Computed values

Task: estimate the TASK result for the (100) surface of TlHBr2 [I4/mcm] (7.3 Å film).
Answer: ionization potential (IP) 6.63 eV

Q: What does HSE06 hybrid DFT give for orthorhombic In2PdCa(001) [Cmcm, no. 63] (film thickness 15.5 Å)?
A: The calculated VBM–CBM gap is 0.00 eV.

Q: What does SOGGA give for a neutral Nb vacancy in Nb2MoRu [P4/mmm] (32-atom cell)?
A: The D(E) averaged from about 0.4 eV below to about 0.4 eV above E_F is 0.624 states/eV per atom.

Task: estimate the r2SCAN meta-GGA result for the (100) surface of Sc2Cr2CSi2 [C2/m] (8.5 Å film) (remark: doubtful).
Answer: specific surface energy 2.23 J/m²

Task: estimate the DFT (PBEsol) result for rhombohedral Al4RhIr2Ca [R-3m, no. 166].
Answer: lowest zone-center optical phonon frequency (negative if imaginary) 88.09 cm-1

Q: What does DFT-LDA give for TaWS4 [R3m]?
A: The D(E) averaged from about 0.4 eV below to about 0.4 eV above E_F is 0.348 states/eV per atom.

Q: What does DFT (PBEsol) give for monoclinic Pd2AsSe [P2_1/c, no. 14]?
A: The ΔH_f is -0.34 eV/atom.

Task: estimate the r2SCAN meta-GGA result for Ba4NiO6 [R-3c].
Answer: a-axis lattice constant 10.08 angstrom and lattice parameter c 12.66 angstrom

Q: What does DFT-LDA give for tetragonal GaCd2AgSe4(100) [I-42m, no. 121] (film thickness 12.0 Å) (remark: doubtful: it includes the strain energy of another functional's geometry)?
A: The specific surface energy is 0.74 J/m².

Q: What does r2SCAN meta-GGA give for half-Heusler SnIrMn?
A: The total magnetic moment per atom is 1.31 μ_B/atom.

Task: estimate the r2SCAN+rVV10 result for tetragonal Co4La2SrBaO10 [I4/mmm, no. 139] (remark: doubtful: the cells may be in different spin or electronic states, so their differences needn't come from the stated change).
Answer: cell volume per atom 12.9 Å3/atom

Task: estimate the r2SCAN meta-GGA result for a Sn substitutional on Ga (Sn_{Ga}) in tetragonal GaMnGe [P4/nmm, no. 129] (1 of 8 replaced).
Answer: energy of substitution 0.69 eV

Task: estimate the DFT-LDA result for cubic RhVSb(110) [F-43m, no. 216] (film thickness 4.2 Å).
Answer: maximum atom-resolved spin moment 1.238 μ_B

Q: What does HSE12s give for tetragonal PtCo(100) [P4/nmm, no. 129] (film thickness 10.7 Å)?
A: The calculated VBM–CBM gap is 0.00 eV.
In experiments on bulk PtCo (phase not stated), the band gap is 0 eV (metallic, no gap).

Q: What does r2SCAN meta-GGA give for monoclinic Sn2Au4La3 [C2/m, no. 12]?
A: The shortest interatomic distance is 2.757 angstrom.

Task: estimate the HSE06 hybrid DFT result for hexagonal MoTaN2(11-20) [P-6m2, no. 187] (film thickness 7.2 Å).
Answer: calculated VBM–CBM gap 0.00 eV

Task: estimate the HSEsol result for a (10-10) film of Ni3V (≈8 Å thick, Ni → Cu substitution at the outermost Ni sites).
Answer: work function φ 4.86 eV

Task: estimate the HSE06 hybrid DFT result for tetragonal AlCu2Ta(110) [P4mm, no. 99] (film thickness 8.0 Å) (remark: doubtful: it includes the strain energy of another functional's geometry).
Answer: specific surface energy 2.01 J/m²

Q: What does DFT-LDA give for Sb substituting for Se in CsHSe [R3m] (1 in 16) (remark: doubtful: it includes the strain energy of another functional's geometry)?
A: The energy of substitution is 2.54 eV.

Task: estimate the DFT (PBEsol) result for monoclinic ordered In0.625Al0.375P [Cm, no. 8].
Answer: calculated widest DOS gap near the Fermi level E_F 1.331 eV and calculated gap between the highest occupied and lowest unoccupied levels 1.331 eV

Task: estimate the HSE12s result for rhombohedral Al4GaAs2Sb3 [R3m, no. 160].
Answer: calculated widest DOS gap near the Fermi level E_F 1.005 eV and calculated gap between the highest occupied and lowest unoccupied levels 1.005 eV

Q: What does LDA+U give for a Re substitutional on Zn (Re_{Zn}) (site 2 of 2) in orthorhombic V2Zn3O8 [Cmce, no. 64] (1 of 6 replaced) (remark: doubtful: the moment doesn't fit the electron count, so bands are partly filled on this k-mesh)?
A: The cell spin magnetic moment is 0.606 μ_B and the maximum atom-resolved spin moment is 0.302 μ_B.

Task: estimate the r2SCAN meta-GGA result for C substituting for B in Pd7B3 [P63mc] (1 in 12).
Answer: a-axis lattice constant 7.635 angstrom, lattice parameter c 4.879 angstrom, average distance from the impurity site to the 6 nearest atoms 2.160 angstrom and relative variation of the volume per atom 0.068 %

Task: estimate the r2SCAN meta-GGA result for monoclinic TiSi2C3 [Cm, no. 8].
Answer: a-axis lattice constant 16.64 angstrom, unit-cell parameter b 3.169 angstrom and lattice parameter c 5.101 angstrom